formula & system & method & remark & result \\
\hline
AlN (10-10) face with all top aluminum sites singly occupied by NH2 and all top nitrogen sites singly occupied by hydrogen & C atom (in C3H10AlN2O; bonded to 3 H and C; one of 2 alike) of the adsorbed product of the step N-AlMe(OiPr)* + N2H4 → N-Al(OiPr)(NHNH2)* + CH4 (earlier: AlMe2(OiPr) monomer binds at N-H and loses Me as CH4), coverage 1.08 per nm² & r²SCAN+rVV10 & the product may have lower forms & bond length C-H 1.09 Å; bond length C-C 1.53 Å; height above the adsorbate-free surface's top heavy atom 2.3 Å \\
Pt(111) with a quarter monolayer of O adsorbed at fcc hollows in a (2×2) pattern & C atom (in C5H5Ru; bonded to H, 2 C and Ru; one of 5 alike) of the adsorbed product of the step RuCp2 → Ru(C5H5)* + C5H5*, coverage 0.94 per nm² & r²SCAN+rVV10 & the program warned about the relaxation's electronic state; the product may have lower forms & bond length C-H 1.08 Å; bond length C-C 1.43 Å; bond length C-Ru 2.14 Å; height above the adsorbate-free surface's top heavy atom 3.2 Å \\
pristine Mo(110) & C atom (bonded to H and C, and to 3 Mo of the surface; one of 2 alike) of intact adsorbed C2H2, coverage 0.89 per nm² & r²SCAN+rVV10 & - & bond length C-H 1.10 Å; bond length C-C 1.42 Å; shortest bond length C-Mo (to the surface) 2.15 Å; longest bond length C-Mo (to the surface) 2.30 Å; height above the adsorbate-free surface's top heavy atom 1.6 Å \\
OH-terminated bixbyite In2O3(111) with a bridging OH density of 3.4 nm⁻² & C atom (in C2H6In; bonded to 3 H and In; C-In 2.17 Å) of the adsorbed product of the step O-H* + InMe3 → O-InMe2* + CH4, coverage 0.56 per nm² & r²SCAN+rVV10 & the product may have lower forms & bond length C-H 1.09 Å; height above the adsorbate-free surface's top heavy atom 2.4 Å \\
bare GaN(10-10) surface & C atom (bonded to H and 2 C; one of 4 alike) of intact adsorbed MgCp2, coverage 1.01 per nm² & r²SCAN+rVV10 & partly dissociated, with a bond stretched by over 18% & bond length C-H 1.08 Å; shortest bond length C-C 1.39 Å; longest bond length C-C 1.43 Å; height above the adsorbate-free surface's top heavy atom 2.6 Å \\
pristine Ru(0001) & C atom (bonded to H, 2 C and Mo, and to Ru of the surface; C-C 1.43 Å, C-Mo 2.38 Å, C-surface Ru 2.49 Å) of intact adsorbed Mo(C6H6)2, coverage 0.99 per nm² & r²SCAN+rVV10 & partly dissociated, with a bond stretched by over 18%; at best metastable, as a reacted form is lower & bond length C-H 1.11 Å; height above the adsorbate-free surface's top heavy atom 2.5 Å \\
pristine Ir(111) & C atom (in C7H9; bonded to H and 2 C, and to Ir of the surface; C-C 1.44 to 1.48 Å, C-surface Ir 2.19 Å; one of 3 alike) of the adsorbed product of the step Ru(EtCp)2 → Ru(EtCp)* + EtCp*, coverage 0.98 per nm² & r²SCAN+rVV10 & the product may have lower forms & bond length C-H 1.08 Å; height above the adsorbate-free surface's top heavy atom 2.2 Å \\
clean, dimerized Si0.5Ge0.5(100) with p(2x2) dimer buckling & C atom (in CH3; bonded to 3 H, and to Si of the surface) of reacted InMe3 (split into CH3In (on Ge and Si), CH3 (on Ge) and CH3 (on Si)), coverage 0.82 per nm² & r²SCAN+rVV10 & one random arrangement of the alloy; other products may be lower & bond length C-H 1.09 Å; bond length C-Si (to the surface) 1.88 Å; height above the adsorbate-free surface's top heavy atom 1.3 Å \\
amorphous Ta2O5 bearing 4.7 OH groups per square nanometer & C atom (in C8H20N2OTa; bonded to 3 H and C; C-C 1.52 Å) of the adsorbed product of the step O-Ta(NtBu)(NEt2)2* + H2O → O-Ta(NtBu)(NEt2)(OH)* + HNEt2 (earlier: Ta(NtBu)(NEt2)3 binds at O-H and loses NEt2 as HNEt2), coverage 0.79 per nm² & r²SCAN+rVV10 & one small patch, and a learned potential made the glass; the surface is metastable, as it has a lower form; the product may have lower forms & bond length C-H 1.09 Å; height above the adsorbate-free surface's top heavy atom 0.2 Å \\
pristine p(2×2)-reconstructed Ge(100) with buckled dimers & C atom (in C6H18N3Zr; bonded to 3 H and N; C-N 1.47 Å) of the adsorbed product of the step Zr(NMe2)4 → Zr(NMe2)3* + NMe2*, coverage 0.78 per nm² & r²SCAN+rVV10 & the product may have lower forms & bond length C-H 1.10 Å; height above the adsorbate-free surface's top heavy atom 1.1 Å \\
α-cristobalite SiO2(101) slab terminated by 2.4 Me3SiO and 2.4 OH groups per nm² of surface & C atom (in a molecule with no bond to the surface; bonded to H, 2 C and Zr; one of 5 alike) of intact adsorbed ZrCp(NMe2)3, coverage 0.61 per nm² & r²SCAN+rVV10 & one of several forms of this termination & bond length C-H 1.08 Å; shortest bond length C-C 1.41 Å; longest bond length C-C 1.42 Å; bond length C-Zr 2.54 Å; height above the adsorbate-free surface's top heavy atom 1.8 Å \\
clean anatase-TiO2(101) slab & C atom (bonded to H and 2 C; one of 2 alike) of intact adsorbed thiophene, coverage 0.86 per nm² & r²SCAN+rVV10 & - & bond length C-H 1.08 Å; shortest bond length C-C 1.36 Å; longest bond length C-C 1.43 Å; height above the adsorbate-free surface's top heavy atom 2.7 Å \\
fluorinated monoclinic HfO2(001), with 7.6 bridging F per nm² & C atom (bonded to 3 H and C) of intact adsorbed acetic acid, coverage 0.95 per nm² & r²SCAN+rVV10 & one of several forms of this termination; the surface is metastable, as it has a lower form & bond length C-H 1.09 Å; bond length C-C 1.49 Å; height above the adsorbate-free surface's top heavy atom 3.1 Å \\
distorted, bare (100) slab of cubic TaN & C atom (bonded to H and 2 C, and to Ta of the surface; C-C 1.52 Å, C-surface Ta 2.27 Å) of intact adsorbed Ru(EtCp)2, coverage 0.65 per nm² & r²SCAN+rVV10 & the thin slab distorts; the surface is metastable, as it has a lower form; a lower magnetic state wasn't used; partly dissociated, with a bond stretched by over 18%; a bond of the surface opens & bond length C-H 1.10 Å; height above the adsorbate-free surface's top heavy atom 1.6 Å \\
pristine Pd(111) & C atom (in C2H5Al; bonded to 3 H and C) of reacted AlEt3 (split into C2H5Al (on Pd) and 2 × C2H5 (on Pd)), coverage 0.95 per nm² & r²SCAN+rVV10 & other products may be lower & bond length C-H 1.09 Å; bond length C-C 1.54 Å; height above the adsorbate-free surface's top heavy atom 4.0 Å \\